First-principles data

crystal; space group; system; theory; remark; result
La2Pt3NiIn2; P3m1; (11-20)-oriented surface, 9.1 Å thick film; HSE06; -; calculated energy band gap 0.0 eV
In8TeS2Se5; P3m1; neutral In vacancy (site 7 of 8), 48-atom cell; r²SCAN+D3(BJ); -; "mean radial shift ⟨Δr⟩ of the defect's first neighbours (negative if inward) 0.018 Å; maximum displacement of a host atom from its unrelaxed position 1.000 Å"
TiMoSi2C4; P3m1; -; LDA; -; density of electronic states g(E) within roughly 0.4 eV on either side of the Fermi level 0.362 states/eV per atom
Nb2Ni2GeSi; P4mm; neutral He interstitial, 24 atoms/cell; r2SCAN; -; density of electronic states g(E) within roughly 0.4 eV on either side of the Fermi level 0.611 states/eV per atom
Ni3Fe; R-3m; (11-20)-oriented surface, 3.7 Å thick film; HSE12s; -; calculated energy band gap 0.0 eV
TiVSn2Se8; P1; As-on-Se substitution (site 6 of 8), 1 in every 16 substituted; MACE-MPA-0 (machine-learned potential); doubtful: it includes the strain energy of another functional's geometry; substitution energy 0.9 eV
UCuSb2; P4/nmm; (101) surface, 11.7 Å film; PBEsol; -; "mean nearest-neighbor separation 2.811 Å; distance between the top and bottom atomic planes of the slab 10.83 Å; min. internuclear distance 2.539 Å"
SnPtO4; P2/m; neutral Sn vacancy, 24-atom cell; BLYP; -; maximum spin magnetic moment on a single atom 0.313 Bohr magnetons
Mg5Zn2In; Fmmm; neutral Zn-on-In antisite, 32-atom cell; vdW-DF; -; density of electronic states g(E) within roughly 0.4 eV on either side of the Fermi level 0.372 states/eV per atom
PtAgCu2; R-3m; (11-20)-oriented surface, 6.8 Å thick film; r2SCAN; -; work function Φ 4.4 eV
Mg2SiO4; P-3m1; Ta substituting for Mg (site 1 of 2), 1 in 8; HSE06; doubtful: two programs disagree under PBEsol; maximum spin magnetic moment on a single atom 1.615 Bohr magnetons
TaW2; C2/m; (001) surface, 6.1 Å film; PET-OMat-S (machine-learned potential); -; surface energy σ 3.3 J m-2
AuSb; Fm-3m; neutral Sb on the Au site, Sb-rich case, periodic cell with 32 atoms; PET-MAD-S 1.6 (machine-learned potential); -; defect formation enthalpy ΔHf 0.2 eV
Y5Te; -; (110) slab, about 13 Å thick, with scandium in place of the outermost yttrium; PBEsol; -; density of electronic states g(E) within roughly 0.2 eV on either side of the Fermi level 1.463 states/eV per atom
Heusler HfCu2Al; Fm-3m; -; PBEsol; -; density of electronic states g(E) within roughly 0.4 eV on either side of the Fermi level 0.299 states/eV per atom
Rb2LiTiCl6; P-3m1; (10-10) surface, 18.1 Å film; SOGGA; doubtful: it includes the strain energy of another functional's geometry; surface energy σ 0.1 J m-2